Calculated properties

Within LAK on r²SCAN geometries, an O atom (bonded to 2 Ga and 1 Zn at 1.81 to 1.93 Å) in amorphous Ga-Zn oxide (Ga:Zn = 5:1) (defect-free, quenched sample 8) (remark: such values missed their lab check; a learned potential made the glass) is found to have a nuclear quadrupole coupling constant C_Q of ¹⁷O of 5.24 MHz.
Within transition-state theory on ωB97M-V//r²SCAN+rVV10, the reaction O-H* + AlMe3 → O-AlMe2* + CH4 (first ligand exchange) on Si₀.₅Ge₀.₅(100) with OH on the Si end and H on the Ge end of every dimer, alternating sides along the dimer row (1.22 nm² cell) (remark: r2SCAN+rVV10 missed its lab check on barriers; one random arrangement of the alloy) is found to have a decadic logarithm of the rate per available site in 1/s, from the gas phase over the barrier, at 1 Torr and 400 °C of 4.2, a log10 of the rate constant in s⁻¹ from the adsorbed state at 100 °C of 4.5, a log10 of the rate constant in s⁻¹ from the adsorbed state at 200 °C of 6.3, a log10 of the rate constant in s⁻¹ from the adsorbed state at 300 °C of 7.6 and a log10 of the rate constant in s⁻¹ from the adsorbed state at 400 °C of 8.4.
Within rev-vdW-DF2, SiH₃CH₃ on Co/Si-terminated CoSi(100) with 13.7 preadsorbed Si atoms per nm² (1.17 nm² cell) (remark: this method missed its lab check on clean surfaces) is found to have an E_ads (negative if bound) of -0.33 eV.
adsorbed HCl on CoAl(110) (mixed Al/Co termination, H precoverage 6.6 nm⁻²) (0.91 nm² cell) was studied in r²SCAN+rVV10//rev-vdW-DF2 (remark: the same calculation in rev-vdW-DF2 missed its lab check on clean surfaces; the slab's lower magnetic state isn't used), where its E_ads (negative if bound) equals -0.28 eV and its shift in adsorption energy vs. the clean surface (positive if weaker) equals -0.02 eV.
Within rev-vdW-DF2, subsurface Cl interstitial at the Al-terminated NiAl(100) surface (1.5 Cl atoms/nm², most stable site 2.15 to 4.3 Å deep) (remark: a host atom moved far off its site; metastable, as a structure with a displaced host atom lies over 1 eV lower) is found to have a Cl z-coordinate relative to the top atoms of the clean slab (positive towards vacuum) of -3.85 angstrom, a minimum Cl–Ni interatomic distance of 2.13 angstrom, a minimum Cl–Al interatomic distance of 2.28 angstrom and an AIM atomic charge q_Cl of -1.02 e.
Within DD-PBE0 on HSE06 geometries, Mg on In's site next to Ti on In's site in bixbyite In2O3 (Ia-3) (charge +1, spin 1/2, on the In site with 6 O at a mean 2.18 Å and the In site with 6 O at a mean 2.19 Å, about C1 symmetry, nucleus: In with 6 O at 2.15 to 2.32 Å, 3.65 Å from the atom with the most spin) (remark: a lower, rearranged state exists) is found to have a quadrupolar coupling constant C_Q of ¹¹⁵In of 179 MHz and a Voronoi atomic spin population ρ of -0.002 electrons.
Within HSE06, a Feᵢ center in ordered In₀.₇₅Al₀.₂₅As (P4̄3m, #215) (an ordered alloy) is found to have a nearest-neighbour Fe–As distance, charge state +2 of 2.50 angstrom and a nearest-neighbour Fe–As distance, charge state +1 of 2.46 angstrom.
The reaction Si-H + CH3OH → Si-OCH3 + H2 of one molecule with one Si-H bond in a-Si:H (10% H, H₁₂Si₁₀₈ cell) (at one 1.5 Å bond picked as typical, with the attacked Si bonded to H at 1.50, Si at 2.33, Si at 2.35 and Si at 2.48 Å, and the leaving H to 1 Si) was studied in rev-vdW-DF2 on r²SCAN+rVV10 geometries (remark: the same calculation in r2SCAN+rVV10 missed its lab check on reaction energies; a learned potential made the glass; some cells of the glass have a lower form), where its energy change on reaction (starting from the free gas and the empty glass, by-product lost to the gas phase, negative if energetically favoured) equals -0.02 eV.
Within RPBE//r²SCAN+rVV10, the reaction H2O(g) → OH* + H* (dissociative adsorption; OH goes to the In atom and H to the Sb atom) at two bonded surface atoms (bare In and bare Sb) on clean InSb(110) (1.80 nm² cell) (remark: r2SCAN+rVV10 missed its lab check on barriers) is found to have an E_a (relative to the adsorbed state) of 1.52 eV, a transition-state energy relative to the separated reactants of 1.20 eV and a reverse barrier of 0.46 eV.
Within r²SCAN on r²SCAN+rVV10 geometries, a Cl atom (in CH3AlCl; bonded to Al, and to Cu of the surface) of reacted AlMe2Cl (split into CH3AlCl (on Cu and O) and CH3O (with O from the slab, with no bond to the surface)) on clean Cu₂O(111) slab (coverage 0.81 per nm²) (remark: another termination may be more stable; the surface is metastable, as it has a lower form; other products may be lower) is found to have a net Bader charge of the chlorine atom in the ground state of -0.70 e, a Bader charge on Cl in the core-hole state, including the charge of the hole of -0.03 e and a core-hole-induced increase in the adsorbate's Bader electron count (overestimates CT) of 0.26.
Within r²SCAN on HSE06 geometries, Zr_Hf–Sn_Hf in baddeleyite-type HfO₂ (charge -1, spin 1/2, about C1 symmetry, nucleus: Zr with 7 O at 2.02 to 2.27 Å, part of the defect, 3.87 Å from the atom with the most spin) (remark: this charge is never the stable one; the isotropic part is numerically unsure by about 3 MHz; the isotropic part lacks core polarization; in a test radical the isotropic part was over 25% off the all-electron value) is found to have an a_iso(⁹¹Zr) of -0.24 MHz.
An O atom (bonded to 1 In and 2 Ga; 3.34 Å from the defect) at an O vacancy (charge 0; the missing O was bonded to 1 In and 3 Ga; nearest metals Ga at 1.6 Å, Ga at 1.7 Å, Ga at 2.3 Å, In at 2.7 Å and Ga at 3.2 Å) in non-crystalline In-Ga oxide of metal composition In:Ga = 1:2 was studied in r2SCAN (remark: not checked against measurements; a learned potential made the glass; with the core hole its sign may differ), where its initial-state O 1s core-level binding energy shift relative to the O average in the defect-free film equals 0.21 eV and its defect-induced initial-state shift in the O 1s binding energy of the same atom equals 0.12 eV.
Within RPBE on r²SCAN geometries, vacancy-mediated manganese diffusion in TaN (P6̄m2, #187) (on N's site, paired with a vacancy of N) (remark: not checked against measurements) is found to have an impurity–vacancy binding energy (positive if attractive) of 0.89 eV.
An O atom (bonded to 3 In and 1 Zn; 3.58 Å from the defect) at interstitial H (charge +1; as a hydroxyl; nearest metals In at 2.5 Å, In at 2.6 Å, In at 2.6 Å, In at 2.7 Å and Ga at 2.8 Å) in amorphous In-Ga-Zn oxide (In:Ga:Zn = 4:1:1) was studied in HSE06 on r²SCAN geometries (remark: such values missed their lab check; a learned potential made the glass), where its nuclear quadrupole coupling constant C_Q of ¹⁷O equals -1.92 MHz.
A Si atom (bonded to 3 Si at 2.40 to 2.46 Å; 0.0 Å from the defect's centre; 0.2 Å into the Si from the Si/SiO2 interface at the channel's upper face) at a Si dangling bond (backed by three Si) (charge -1; 0.2 Å into the Si from the Si/SiO2 interface at the channel's upper face) in a stack of Al2O3/SiO2 on Si(001) was studied in PBEsol ΔSCF on HSE06 geometries (remark: atoms' shifts narrowly missed their lab check; one small model of the interface; the frozen core made Si's shifts 12% too large in test molecules), where its ΔBE (Si 2p, same atom, with defect minus without) equals -1.28 eV, its contribution of initial-state effects to the silicon 2p XPS shift compared with the same atom without the defect equals -1.06 eV and its final-state component of the Si 2p CLS vs. the same atom in the defect-free cell equals -0.22 eV.
Within r²SCAN+rVV10, a C atom (in C4H10AlO; bonded to 3 H and C; one of 2 alike) of the adsorbed product of the step O-H* + AlMe2(OiPr) → O-AlMe(OiPr)* + CH4 on Ge(100)-(2×1):H,OH with one of each on every dimer and all OH along the same edge of the row (coverage 0.78 per nm²) (remark: the product may have lower forms) is found to have a bonded C–H distance of 1.09 angstrom, an interatomic distance between bonded C atoms of 1.52 angstrom and a height above the topmost non-hydrogen atom of the adsorbate-free surface of 2.7 angstrom.
V_O–Ge_Al in α-Al₂O₃ (R3̄c, #167) (net spin 0 μB at charge +3 and 1 μB at charge +2, in a metastable form at charge +3) was studied in HSE06 (remark: one charge is never the lowest (negative U); the pair isn't bound at some charges; such barriers missed their lab check, and real ones can be far lower), where its classical hole capture barrier at charge +2 from the configuration coordinate diagram equals 0.07 eV and its hole capture barrier from Marcus theory (initial charge state +2) equals 0.05 eV.
Within DD-PBE0 on HSE06 geometries, Y_Hf–Sr_Hf in ordered Hf₀.₅Zr₀.₅O₂ (Pc, #7) (polar orthorhombic phase, Hf and Zr in alternate (001) planes, charge 0, spin 1/2, about C1 symmetry, nucleus: Y with 8 O at 2.11 to 2.53 Å, part of the defect, 4.35 Å from the atom with the most spin) (remark: a lower, rearranged state exists; the isotropic part lacks core polarization) is found to have a ⁸⁹Y isotropic hyperfine coupling constant of -0.42 MHz and an axial component b of the ⁸⁹Y hyperfine tensor (where A∥ = a + 2b) of -0.32 MHz.
An O atom (bonded to 1 B at 1.36 Å and 1 Si at 1.67 Å with an angle of 136°; bonded to the added B; 0.3 Å into the Si from the Si/SiO2 interface at the channel's upper face) at a Si dangling bond (backed by two Si and one O) with B in place of the Si (charge 0; 1.0 Å into the Si from the Si/SiO2 interface at the channel's upper face) in a stack of HfO₂/SiO₂ (IL)/Si(001) was studied in PBEsol ΔSCF on HSE06 geometries (remark: atoms' shifts narrowly missed their lab check; one small model of the interface; includes this model's interface dipole), where its O 1s core-level shift relative to the mean binding energy inside the defect-free amorphous SiO₂ on the channel's upper face equals -0.61 eV, its initial-state part of the O 1s shift relative to the mean line inside the amorphous SiO₂ on the channel's upper face without the defect equals 0.53 eV and its final-state (screening) part of the O 1s shift relative to the mean line inside the amorphous SiO₂ on the channel's upper face without the defect equals -1.14 eV.
Within PBEsol on r²SCAN geometries, an extra Co atom in amorphous Sc2O3 (charge +2, Fermi level at mid-gap, mean over cells' lowest sites) (remark: not checked against measurements; a learned potential made the glass) is found to have an E_sol (ref. bulk Co) of 1.66 eV and an insertion energy relative to an isolated Co atom of -4.16 eV.
The mean spectrum of 8 random O atoms in non-crystalline In-Zn oxide of metal composition In:Zn = 1:5 (defect-free, quenched sample 1, 1 eV broadening, energy scale calibrated to ZnO's measured peak) was studied in LAK with a full core hole on r²SCAN geometries (remark: not checked against measurements; a learned potential made the glass), where its X-ray absorption cross section at the single peak of the oxygen K edge equals 0.94 Mb.
Within PBEsol, layered hexagonal phase of GaN containing magnesium at 8.33% and silicon at 8.33% of the cation sites, constrained to stay flat (clamped to the wurtzite phase's (0001) plane at -2% biaxial strain, one quasi-random Ga40Mg4Si4N48 cell) (remark: not checked against measurements) is found to have a lattice parameter a of 3.112 angstrom and a unit-cell parameter c of 5.318 angstrom.
the reaction HCHO* → CH2* + O* on Rh(111) precovered with 9.9 CO per nm² (1.01 nm² cell) was studied in optB88-vdW//rev-vdW-DF2 (remark: the same calculation in rev-vdW-DF2 missed its lab check on clean surfaces' barriers), where its activation barrier relative to the adsorbed reactant equals 1.55 eV, its activation energy of the reverse reaction from the separately adsorbed products equals 1.17 eV, its saddle-point energy with respect to the gaseous reactant equals 0.69 eV and its transition-state destabilization relative to the clean surface, both energies referenced to the gas (positive = less stable) equals 0.72 eV.
CH₂ adsorbed on CO-precovered Ru(0001) with 9.8 CO per nm² (1.02 nm² cell) was studied in r²SCAN+rVV10//rev-vdW-DF2 (remark: the same calculation in rev-vdW-DF2 missed its lab check on clean surfaces), where its energy of formation from CH₄(g) and H₂(g) equals 0.63 eV and its shift in adsorption energy vs. the clean surface (positive if weaker) equals 0.26 eV.
SiH₃N(CH₃)₂ adsorbed on CoSi₂(110) exposing both Co and Si atoms was studied in rev-vdW-DF2 (remark: this method missed its lab check on binding energies; an adsorbed state has a lower form, perhaps behind a barrier), where its adsorption Gibbs free energy ΔG_ads(T, p) at T = 200 °C and p = 10 Pa, harmonic approximation equals 0.47 eV, its adsorption Gibbs free energy ΔG_ads(T, p) at T = 300 °C and p = 10 Pa, harmonic approximation equals 0.75 eV and its adsorption Gibbs free energy ΔG_ads(T, p) at T = 400 °C and p = 10 Pa, harmonic approximation equals 1.02 eV.
Mo(N(CH3)2)4 adsorbed on Si-terminated tetragonal MoSi2(112) precovered with 19.4 Mo per nm² (1.65 nm² cell) was studied in r²SCAN+rVV10//rev-vdW-DF2 (remark: the same calculation in rev-vdW-DF2 missed its lab check on clean surfaces), where its E_ads (negative if bound) equals -5.69 eV.
Within LC-ωPBE-D3(BJ)/SMD//B3LYP-D4, the aqueous cleavage of the Si-N bond of Si(OH)3-NHSi(OH)3 (a cluster model of silicon nitride) by H3PO4 with H3O⁺ (3 further explicit waters, etchant at 1 mol/L, its parts already together, associative path) (remark: this method missed its lab check; ωB97M-V's Si-N barriers are far below those from measured etch rates) is found to have a Gibbs free energy of activation ΔG‡ at 25 °C for the greatest climb from the reactants or any previously reached minimum of 50.7 kJ/mol and a log10(k_Eyring/s⁻¹) per bond at 25 °C with 1 mol/L pre-associated etchant of 3.9.
F_O–B_Mg in MgO (charge 0, atom: O with 1 B at 1.46 Å and 5 Mg at 2.06 to 2.33 Å, 1.5 Å from the defect) was studied in HSE06 ΔSCF on r²SCAN geometries (remark: such values missed their lab check), where its O 1s binding energy shift with respect to the pristine bulk equals 1.23 eV.
ScI₃ on Al/Sc-terminated Al₃Sc(111) with 10.3 preadsorbed Sc atoms per nm² (1.16 nm² cell) was studied in RPBE//rev-vdW-DF2 (remark: the same calculation in rev-vdW-DF2 missed its lab check on clean surfaces; an adsorbed state may be short-lived; it may split as it lands), where its E_ads (negative if bound) equals -3.40 eV and its shift in adsorption energy vs. the clean surface (positive if weaker) equals -1.19 eV.
Within r2SCAN, Si_Zr–Ca_Zr in monoclinic ZrO₂ (P2₁/c, #14) (charge -2, C1 symmetry, local vibrational mode: the 2nd highest of 3) (remark: its lab check passed, but had no case like this) is found to have a harmonic vibrational frequency shift on substituting ³⁰Si for the defect's ²⁸Si of -7.1 cm^-1 and a harmonic wavenumber shift Δν for ¹⁸O-for-¹⁶O substitution at one oxygen atom 1.66 Å from the defect's silicon of -17.7 cm^-1.
Within HSE06, As on Si's site next to C on O's site in alpha-quartz SiO2 (P3221) (in its lowest form at each charge) (remark: the supercell may bias an open shell's anisotropy; not checked against measurements) is found to have a ΔE_f (q = 0) at a hydrostatic volume change ΔV/V_0 = -1.5% of 77 meV, a ΔE_f (q = 0) at a hydrostatic volume change ΔV/V_0 = +1.5% of -68 meV, a change in defect formation energy at -2% biaxial strain in the (001) plane for charge state 0 of 305 meV, a change in defect formation energy at +2% biaxial strain in the (001) plane for charge state 0 of -246 meV, a formation enthalpy change of the defect in charge state 0 with uniaxial loading along [100] to -1% strain, preferred orientation of 7 meV and a formation enthalpy change of the defect in charge state 0 with uniaxial loading along [100] to +1% strain, preferred orientation of -99 meV.
Within binary-encounter-Bethe (BEB) theory on G0W0 levels//ωB97X-D3(BJ), gaseous C4F10 (name: decafluorobutane) (remark: not checked against measurements) is found to have an energy of the electron-impact ionisation cross-section maximum of 121 eV.